First-principles data

bare Cu(100) substrate, ordered monolayer of the thiol C7H8S (R-SH → RS* + ½ H2, R = benzyl), 3.94 molecules per nm², 2 per cell
functional: BEEF-vdW on rev-vdW-DF2 geometries
remark: not checked against measurements
WF of the uncoated surface: 4.74 eV